Computed values

With ωB97X-D3(BJ), we obtain for the gas-phase ligand-exchange pathway from Ni(tmeda)Cl2 + AlH3 to NiH(tmeda)Cl + AlH2Cl (tmeda: tetramethylethylenediamine) a bond length r(Ni–Cl) (reactant 1, reacting bond) of 2.21 Å, a Mayer bond order (MBO) of the reactive Ni–Cl bond in the first reactant of 0.83, a Hirshfeld atomic charge on nickel in reactant 1 of 0.28 e, a length of the reacting Al–H bond in the second reactant of 1.59 Å, a Mayer bond index for the Al-H bond that reacts in the second reactant of 0.95 and an Al Hirshfeld charge (reactant 2) of 0.49 e.

Calculations on gaseous NiCl2(C2H4)⁻ (doublet, anion of: dichloro(ethylene)nickel) with ωB97X-D3(BJ) yield a r(Ni-Cl) (center to ligand) of 2.254 Å, a r(Ni-C) (center to ligand) of 2.072 Å, a C2H4-Ni-Cl angle of 108 degrees and a Cl–Ni–Cl angle of 144 °.